Q: What does GGA-PBEsol give for Co diffusion along the Σ7 (21-30)[0001] symmetric tilt grain boundary in hcp Ru (remark: the same calculation in r2SCAN missed its lab check)?
A: The energy of the segregated solute minus that at its most stable site in bulk Ru is -0.46 eV.